Computed values

Compound & Symmetry & Theory & Result \\
\hline
trigonal InNiNaCl6 & P-31c & r²SCAN+U & Ni quadrupolar coupling constant C_Q (absolute value) 0.469 MHz; highest Ni NQR frequency 0.234 MHz; V_zz(In) 1.53 ×10²¹ V/m²; In-site field-gradient asymmetry parameter 0.00; In quadrupolar coupling constant C_Q (absolute value) 28.6 MHz; highest In NQR frequency 4.76 MHz \\
tetragonal PdGeRuO6 & P42nm & r²SCAN & elastic constant C11 288 GPa; elastic constant C12 224 GPa; elastic constant C13 169 GPa; elastic constant C33 539 GPa; elastic constant C44 121 GPa; elastic constant C66 222 GPa \\
rhombohedral Zr4Hf2Sc & R-3m & r²SCAN & V_zz(Sc) -0.54 ×10²¹ V/m²; Sc-site field-gradient asymmetry parameter 0.00; Sc quadrupolar coupling constant C_Q (absolute value) 2.87 MHz; highest Sc NQR frequency 0.615 MHz; V_zz(Hf) 12.5 ×10²¹ V/m²; Hf-site field-gradient asymmetry parameter 0.00 \\
monoclinic TcOCl2 & C2/m & r²SCAN+rVV10 & maximum sphere-projected spin moment 0.55 μB \\